Computed values

Calculations on Cmcm CrB(021) on P63/mmc MoS2(0001) with r²SCAN+rVV10 with HSE06 band edges (remark: this method failed a lab check: a barrier's change between two metals on one substrate) yield an electron barrier of 0.712 eV and a hole barrier of 0.734 eV.
Calculations on BaWO4(001) covered by Pd(111) with r²SCAN+rVV10 with HSE06 band edges yield an electron barrier of 2.72 eV.
With r²SCAN with hybrid band edges, we obtain for amorphous Al0.9Lu0.1O1.5 on GaN (remark: a learned potential made the glass; this method failed a lab check: barrier for electrons) an electron barrier of 2.38 eV.
With r²SCAN+rVV10 with HSE06 band edges, we obtain for TlInTe2(110) covered by ZrSi2(010), lattice match 2 (remark: this method failed a lab check: a barrier's change between two metals on one substrate) an electron barrier of 0.127 eV and a hole barrier of 0.786 eV.
With r²SCAN+rVV10 with HSE06 band edges, we obtain for HfSe3(001) covered by IrGe(011) (remark: this method failed a lab check: a barrier's change between two metals on one substrate) an electron barrier of 0.188 eV and a hole barrier of 0.639 eV.
With r²SCAN+rVV10 with HSE06 band edges, we obtain for Cmcm BaPd(010) on Fm-3m K2S(111) (remark: this method failed a lab check: a barrier's change between two metals on one substrate) an electron barrier of 0.126 eV and a hole barrier of 3.23 eV.
With r²SCAN+rVV10 with HSE06 band edges, we obtain for Sr-terminated SrSnO3(010) covered by Ni(111) an electron barrier of 0.500 eV.
With r²SCAN with HSE06 band edges, we obtain for an YAs contact to Cd2SeTe(001) (remark: this method failed a lab check: a barrier's change between two contacts on one III–V crystal; this method failed a lab check: a barrier's change between two nitrides or other such compounds on Si or Ge) an electron barrier of -0.198 eV and a hole barrier of 1.29 eV.